First-principles data

Nb6Si2O11 in P-3m1; r²SCAN; calculated density 6.05 g/cm^3; energy above the convex hull of competing phases 13 meV/atom; cohesive energy (E$_{coh}$) 6.73 eV/atom
Ni2SnBr6 in P-31c; r2SCAN+rVV10; calculated density 4.80 g/cm^3; energy above the convex hull of competing phases 82 meV/atom; cohesive energy (E$_{coh}$) 3.12 eV/atom
YCu3Al2 in P6/mmm; r²SCAN; calculated density 5.87 g/cm^3; cohesive energy (E$_{coh}$) 4.21 eV/atom; DOS at the Fermi level 0.428 per eV per atom
Sc$_3$In$_3$Se$_4$S$_2$ in Cmcm; r2SCAN+rVV10; calculated density 4.98 g/cm^3; energy above the convex hull of competing phases 41 meV/atom; cohesive energy (E$_{coh}$) 4.55 eV/atom
ordered Ta$_{0.5}$Nb$_{0.5}$O$_2$ in P2$_1$; r²SCAN; calculated density 7.99 g/cm^3; energy above the convex hull of competing phases 63 meV/atom; cohesive energy (E$_{coh}$) 7.11 eV/atom
YCr$_4$C$_4$ in P4$_2$/nmc; r²SCAN; calculated density 6.13 g/cm^3; energy above the convex hull of competing phases 326 meV/atom; cohesive energy (E$_{coh}$) 5.25 eV/atom; DOS at the Fermi level 0.32 per eV per atom
aluminum fluoride (AlF$_3$) in Cmcm; r²SCAN; calculated density 2.86 g/cm^3; energy above the convex hull of competing phases 8 meV/atom; cohesive energy (E$_{coh}$) 5.42 eV/atom [experiment: AlF3 (R-3c): cohesive energy 2067.5 kJ/mol (298.15 K, enthalpy of atomisation at 298 K); AlF3 (trigonal, R-3c): density 3.1 g/cm³]
GaAlN2 in I-42d; r²SCAN; calculated density 4.75 g/cm^3; energy above the convex hull of competing phases 14 meV/atom; cohesive energy (E$_{coh}$) 5.12 eV/atom
La3Ga14Pb2 in I4/mmm; r²SCAN; calculated density 7.15 g/cm^3; cohesive energy (E$_{coh}$) 3.43 eV/atom; DOS at the Fermi level 0.27 per eV per atom
B$_3$AsO$_6$ in Pa$\bar{3}$; r²SCAN; calculated density 2.01 g/cm^3; energy above the convex hull of competing phases 27 meV/atom; cohesive energy (E$_{coh}$) 6.05 eV/atom
La$_5$Si$_4$ in P4$_1$2$_1$2; GGA-PBEsol; calculated density 5.54 g/cm^3; energy above the convex hull of competing phases 22 meV/atom; DOS at the Fermi level 1.03 per eV per atom [experiment: density 5.372 g/cm³ (X-ray)]
LaMoSbO$_6$ in Pnna; r²SCAN; calculated density 5.66 g/cm^3; energy above the convex hull of competing phases 42 meV/atom; cohesive energy (E$_{coh}$) 5.68 eV/atom